Simulation summary

With hybrid DFT (HSE06), we obtain for Ti at an interstitial site in 4H-silicon carbide (4H polytype, charge +3, spin 1/2, about Cs symmetry, nucleus: C with 4 Si at 1.91 to 2.13 Å and 1 Ti at 1.96 Å, 1.96 Å from the atom with the most spin) an isotropic ¹³C hyperfine coupling a of -4.25 MHz, an axial ¹³C hyperfine coupling b (A∥ = a + 2b) of -2.10 MHz, a net spin on the atom (in its Voronoi cell) of 0.017 electrons and a net p spin on the atom (in its PAW sphere) of 0.004 electrons.